Computed values

[transition-state theory on r2SCAN+rVV10] GeO2 with an amorphous structure, reaction Ge-O + NH3 → Ge-NH2 + H-O of one molecule with one Ge-O bond, one bond chosen for product stability, 1.76 Å long, coordination 4 O at the attacked Ge and 2 Ge at the leaving O, angle at that O 142° (remark: not checked against measurements; a learned potential made the glass; no tunnelling or back reaction): log₁₀(k_0/s⁻¹) at 900 °C, with the zero-point term absorbed into the prefactor k_0 = 12.9
[transition-state theory on r2SCAN+rVV10] GeSe with an amorphous structure, reaction Ge-Se + H2O → Ge-OH + H-Se of one molecule with one Ge-Se bond, one bond chosen for product stability, 2.4 Å long, coordination 4 Se at the attacked Ge and 2 Ge at the leaving Se, angle at that Se 94° (remark: not checked against measurements; a learned potential made the glass; a higher saddle may lie on the way; no tunnelling or back reaction): log₁₀(k_0/s⁻¹) at 900 °C, with the zero-point term absorbed into the prefactor k_0 = 12.3
[transition-state theory on r2SCAN+rVV10] Si4O5N2 with an amorphous structure, reaction Si-O + HBr → Si-Br + H-O of one molecule with one Si-O bond, a single typical 1.64 Å bond between the attacked Si (bound to 3 O, 1 N) and the leaving O (bound to 2 Si, bond angle 117°) (remark: not checked against measurements; a learned potential made the glass; rough, as the saddle's unstable mode wasn't resolved; no tunnelling or back reaction): log₁₀(k_0/s⁻¹) at 25 °C, with the zero-point term absorbed into the prefactor k_0 = 12.0, log10 rate coefficient (s⁻¹, molecule already at the bond, 400 °C) = 4.2, base-10 logarithm of the per-bond reaction rate in s⁻¹ under equilibrium with the gas phase (p = 1 bar, T = 400 °C) = -13.9, log₁₀(k_0/s⁻¹) at 400 °C, with the zero-point term absorbed into the prefactor k_0 = 11.9, log10 rate coefficient (s⁻¹, molecule already at the bond, 900 °C) = 7.5, base-10 logarithm of the per-bond reaction rate in s⁻¹ under equilibrium with the gas phase (p = 1 bar, T = 900 °C) = -6.0
[transition-state theory on r2SCAN+rVV10] amorphous Si40C44H60 (SiC:H, [H] = 42 at.%), reaction Si-H + CH3OH → Si-OCH3 + H2 of one molecule with one Si-H bond, for one typical Si–H bond of length 1.49 Å, with Si bound to 1 H and 3 C and the departing H bound to 1 Si (remark: not checked against measurements; the glass is a bond-switching model; no tunnelling or back reaction): log₁₀(k_0/s⁻¹) at 25 °C, with the zero-point term absorbed into the prefactor k_0 = 14.5, log10 rate coefficient (s⁻¹, molecule already at the bond, 400 °C) = -0.9, base-10 logarithm of the per-bond reaction rate in s⁻¹ under equilibrium with the gas phase (p = 1 bar, T = 400 °C) = -14.7, log₁₀(k_0/s⁻¹) at 400 °C, with the zero-point term absorbed into the prefactor k_0 = 13.3, log10 rate coefficient (s⁻¹, molecule already at the bond, 900 °C) = 4.8, base-10 logarithm of the per-bond reaction rate in s⁻¹ under equilibrium with the gas phase (p = 1 bar, T = 900 °C) = -6.7
[transition-state theory on r2SCAN+rVV10] borosilicate glass with an atomic ratio B:Si = 4:15 (modeled as Si30B8O72), reaction B-O + HCl → B-Cl + H-O of one molecule with one B-O bond, one bond chosen for product stability, 1.37 Å long, coordination 3 O at the attacked B and 2 B at the leaving O, angle at that O 130° (remark: not checked against measurements; the glass is a bond-switching model; no tunnelling or back reaction): log₁₀(k_0/s⁻¹) at 900 °C, with the zero-point term absorbed into the prefactor k_0 = 11.6
[transition-state theory on r2SCAN+rVV10] amorphous GeS2, reaction S-S + HCl → S-Cl + H-S of one molecule with one S-S bond, at one 2.06 Å bond picked for a low transition state, with the attacked S bonded to 1 S and 1 Ge, and the leaving S to 2 S at an angle of 107° to the bond (remark: not checked against measurements; a learned potential made the glass; the highest of 3 saddles; a higher saddle may lie on the way; no tunnelling or back reaction): log₁₀(k_0/s⁻¹) at 25 °C, with the zero-point term absorbed into the prefactor k_0 = 12.3, log10 rate coefficient (s⁻¹, molecule already at the bond, 400 °C) = 2.8, base-10 logarithm of the per-bond reaction rate in s⁻¹ under equilibrium with the gas phase (p = 1 bar, T = 400 °C) = -2.6, log₁₀(k_0/s⁻¹) at 400 °C, with the zero-point term absorbed into the prefactor k_0 = 12.0, log10 rate coefficient (s⁻¹, molecule already at the bond, 900 °C) = 6.7, base-10 logarithm of the per-bond reaction rate in s⁻¹ under equilibrium with the gas phase (p = 1 bar, T = 900 °C) = 1.0
[transition-state theory on r2SCAN+rVV10] borophosphosilicate glass with three B and two P to 14 Si (modelled as Si28B6P4O75), reaction Si-O + HBr → Si-Br + H-O of one molecule with one Si-O bond, at one 1.61 Å bond picked as typical, with the attacked Si bonded to 4 O, and the leaving O to 2 Si at an angle of 150° to the bond (remark: not checked against measurements; the glass is a bond-switching model; rough, as the saddle's unstable mode wasn't resolved; no tunnelling or back reaction): log₁₀(k_0/s⁻¹) at 900 °C, with the zero-point term absorbed into the prefactor k_0 = 11.3
[transition-state theory on r2SCAN+rVV10] amorphous SiOₓ with x = 1.5 (modelled as Si44O66), reaction Si-O + H2 → Si-H + H-O of one molecule with one Si-O bond, at one 1.66 Å bond picked for a low transition state, with the attacked Si bonded to 3 O and 1 Si, and the leaving O to 2 Si at an angle of 121° to the bond (remark: not checked against measurements; the glass is a bond-switching model; no tunnelling or back reaction): log₁₀(k_0/s⁻¹) at 25 °C, with the zero-point term absorbed into the prefactor k_0 = 11.7, log10 rate coefficient (s⁻¹, molecule already at the bond, 400 °C) = -4.0, base-10 logarithm of the per-bond reaction rate in s⁻¹ under equilibrium with the gas phase (p = 1 bar, T = 400 °C) = -8.2, log₁₀(k_0/s⁻¹) at 400 °C, with the zero-point term absorbed into the prefactor k_0 = 11.3, log10 rate coefficient (s⁻¹, molecule already at the bond, 900 °C) = 2.3, base-10 logarithm of the per-bond reaction rate in s⁻¹ under equilibrium with the gas phase (p = 1 bar, T = 900 °C) = -1.8
[transition-state theory on r2SCAN+rVV10] amorphous SiOCN (hydrogen content 11 at.%, cell composition Si40O40N18C10H14), reaction Si-O + CH3OH → Si-OCH3 + H-O of one molecule with one Si-O bond, a single typical 1.64 Å bond between the attacked Si (bound to 2 O, 2 C) and the leaving O (bound to 2 Si, bond angle 120°) (remark: not checked against measurements; the glass is a bond-switching model; other bonds change too; the attacked bond doesn't fully break; no tunnelling or back reaction): log₁₀(k_0/s⁻¹) at 900 °C, with the zero-point term absorbed into the prefactor k_0 = 10.3
[transition-state theory on r2SCAN+rVV10] PSG with a 1:8 P:Si atomic ratio (modeled as Si32P4O74), reaction P=O + HCl → P(Cl)-OH of one molecule with one P=O bond, attack on P at one representative 1.45 Å double bond whose O is attached to 1 P, with P–O distances of 1.45, 1.57, 1.57 and 1.58 Å around the attacked atom (remark: not checked against measurements; the glass is a bond-switching model; no tunnelling or back reaction): log₁₀(k_0/s⁻¹) at 900 °C, with the zero-point term absorbed into the prefactor k_0 = 12.7
[transition-state theory on r2SCAN+rVV10] densified SiO2 glass, reaction Si-O + HCl → Si-Cl + H-O of one molecule with one Si-O bond, for one 1.65 Å Si–O bond chosen for its low-energy transition state, attacked Si coordinated by 4 O, leaving O by 2 Si, Si–O–Si angle 116° (remark: not checked against measurements; the glass is a bond-switching model; rough, as the saddle's unstable mode wasn't resolved; no tunnelling or back reaction): log₁₀(k_0/s⁻¹) at 900 °C, with the zero-point term absorbed into the prefactor k_0 = 11.6
[transition-state theory on r2SCAN+rVV10] hydrogen-containing amorphous carbon (36 at.% H, cell formula C96H54), reaction C-C + HBr → C-Br + H-C of one molecule with one C-C bond, one bond chosen as typical (1.57 Å), attacked C coordinated by 1 H and 3 C, leaving C by 4 C, angles to the bond 98°, 104°, 121° (remark: not checked against measurements; the glass is a bond-switching model; the highest of 2 saddles; rough, as the saddle's unstable mode wasn't resolved; the product is barely a minimum; no tunnelling or back reaction): log₁₀(k_0/s⁻¹) at 900 °C, with the zero-point term absorbed into the prefactor k_0 = 11.8
[transition-state theory on r2SCAN+rVV10] hydrogenated amorphous silicon, with 10% H (modelled as H12Si108), reaction Si-H + CH3OH → Si-OCH3 + H2 of one molecule with one Si-H bond, at one 1.5 Å bond picked for a low transition state, with the attacked Si bonded to H at 1.50, Si at 2.32, Si at 2.36 and Si at 2.37 Å, and the leaving H to 1 Si (remark: not checked against measurements; a learned potential made the glass; other bonds change too; includes the molecule's move from another atom, where it may react more easily; no tunnelling or back reaction): log₁₀(k_0/s⁻¹) at 25 °C, with the zero-point term absorbed into the prefactor k_0 = 15.3, log10 rate coefficient (s⁻¹, molecule already at the bond, 400 °C) = 2.4, log₁₀(k_0/s⁻¹) at 400 °C, with the zero-point term absorbed into the prefactor k_0 = 14.0, log10 rate coefficient (s⁻¹, molecule already at the bond, 900 °C) = 7.0, log₁₀(k_0/s⁻¹) at 900 °C, with the zero-point term absorbed into the prefactor k_0 = 13.7
[transition-state theory on r2SCAN+rVV10] amorphous organosilica (SiCOH) with a quarter of its siloxane linkages replaced by Si-CH2-Si (represented by Si32C16O48H32), reaction Si-O + CH3OH → Si-OCH3 + H-O of one molecule with one Si-O bond, local geometry of one 1.64 Å bond selected for low product-state energy: target Si linked to 3 O and 1 C, outgoing O to 2 Si with a bridging angle of 135° (remark: not checked against measurements; the glass is a bond-switching model; no tunnelling or back reaction): log₁₀(k_0/s⁻¹) at 25 °C, with the zero-point term absorbed into the prefactor k_0 = 14.1, log10 rate coefficient (s⁻¹, molecule already at the bond, 400 °C) = 0.9, base-10 logarithm of the per-bond reaction rate in s⁻¹ under equilibrium with the gas phase (p = 1 bar, T = 400 °C) = -4.2, log₁₀(k_0/s⁻¹) at 400 °C, with the zero-point term absorbed into the prefactor k_0 = 13.1, log10 rate coefficient (s⁻¹, molecule already at the bond, 900 °C) = 5.8, base-10 logarithm of the per-bond reaction rate in s⁻¹ under equilibrium with the gas phase (p = 1 bar, T = 900 °C) = -0.4
[transition-state theory on r2SCAN+rVV10] amorphous GeSe2, reaction Ge-Se + NH3 → Ge-NH2 + H-Se of one molecule with one Ge-Se bond, at one 2.4 Å bond picked for a low product, with the attacked Ge bonded to 4 Se, and the leaving Se to 1 Se and 1 Ge at an angle of 108° to the bond (remark: not checked against measurements; a learned potential made the glass; the highest of 2 saddles; a higher saddle may lie on the way; no tunnelling or back reaction): log₁₀(k_0/s⁻¹) at 25 °C, with the zero-point term absorbed into the prefactor k_0 = 12.7, log10 rate coefficient (s⁻¹, molecule already at the bond, 400 °C) = 10.8, base-10 logarithm of the per-bond reaction rate in s⁻¹ under equilibrium with the gas phase (p = 1 bar, T = 400 °C) = 0.2, log₁₀(k_0/s⁻¹) at 400 °C, with the zero-point term absorbed into the prefactor k_0 = 12.6, log10 rate coefficient (s⁻¹, molecule already at the bond, 900 °C) = 11.5, base-10 logarithm of the per-bond reaction rate in s⁻¹ under equilibrium with the gas phase (p = 1 bar, T = 900 °C) = 2.3
[transition-state theory on r2SCAN+rVV10] CaMgSi2O6 with an amorphous structure, reaction Mg-O + NH3 → Mg-NH2 + H-O of one molecule with one Mg-O bond, at one 2.01 Å bond picked for a low transition state, with the attacked Mg bonded to 4 O, and the leaving O to 1 Si, 2 Mg and 1 Ca at angles of 87°, 113° and 126° to the bond (remark: not checked against measurements; a learned potential made the glass; other bonds change too; rough, as the saddle's unstable mode wasn't resolved; no tunnelling or back reaction): log₁₀(k_0/s⁻¹) at 25 °C, with the zero-point term absorbed into the prefactor k_0 = 13.7, log₁₀(k_0/s⁻¹) at 400 °C, with the zero-point term absorbed into the prefactor k_0 = 13.1, log₁₀(k_0/s⁻¹) at 900 °C, with the zero-point term absorbed into the prefactor k_0 = 12.9
[transition-state theory on r2SCAN+rVV10] SiN:H (Si-rich, amorphous, H content 13 at.%, model Si52N56H16), reaction Si-H + H2 → Si-H + H2 of one molecule with one Si-H bond, for one typical Si–H bond of length 1.48 Å, with Si bound to 1 H and 3 N and the departing H bound to 1 Si (remark: not checked against measurements; the glass is a bond-switching model; other bonds change too; no tunnelling or back reaction): log₁₀(k_0/s⁻¹) at 25 °C, with the zero-point term absorbed into the prefactor k_0 = 11.8, log10 rate coefficient (s⁻¹, molecule already at the bond, 400 °C) = -7.3, base-10 logarithm of the per-bond reaction rate in s⁻¹ under equilibrium with the gas phase (p = 1 bar, T = 400 °C) = -12.0, log₁₀(k_0/s⁻¹) at 400 °C, with the zero-point term absorbed into the prefactor k_0 = 11.6, log10 rate coefficient (s⁻¹, molecule already at the bond, 900 °C) = 0.6, base-10 logarithm of the per-bond reaction rate in s⁻¹ under equilibrium with the gas phase (p = 1 bar, T = 900 °C) = -4.1